Computed values

At the PBE level, monoclinic HfCs₂S₃ (C2/m) shows an enthalpy of formation of -1.47 eV per atom.
At the HSE06 level, monoclinic CuSiO₂F₂ (P2₁/m) shows a calculated min. direct gap of 4.80 eV.
At the r2SCAN+D4 level, trigonal AlScTe₂Cl₂ (P3m1) shows a net magnetization of 0.00 μB/atom.
According to an optimally tuned hybrid (PBE-based), LiGaS2 (I-42d) has a tuned short-range Fock exchange fraction α of 32.8 % and a Wannier function spread (tuning orbital) of 1.85 Å².
According to PBEsol, cubic Os₂KO₆ (Fd3̄m) has a net magnetization of 0.00 μB/atom.
According to r2SCAN, Co5Mn3Te8 (P-4m2) has an enthalpy of formation of -0.20 eV per atom.
According to HSEsol, monoclinic Al₂CdLi₂Te₅ (C2) has a calculated electronic band gap of 2.94 eV.
At the r2SCAN level, tetragonal Ag₂Ti₂Mg (I4/mmm) shows a volumetric mass density of 6.39 g/cm3, a decomposition energy (negative if stable) of 19 meV/atom, an atomisation energy per atom of 3.46 eV per atom and a density of states at the Fermi level of 0.37 per eV per atom.
According to r2SCAN, Fe4Cu2Be9Si3 (C2) has a net magnetization of 0.00 μB/atom.
At the PBE level, Cs2Be3S4 (Ibam) shows a net magnetization of 0.00 μB/atom.
In experiments on CrSi2 (P6222), the smallest direct gap is 0.67 eV (optical absorption). At the PBE level, C40 chromium disilicide shows a calculated min. direct gap of 0.53 eV.
According to r2SCAN+rVV10, hexagonal TiTeI (P6₃mc) has a volumetric mass density of 5.74 g/cm3 and an atomisation energy per atom of 3.77 eV per atom.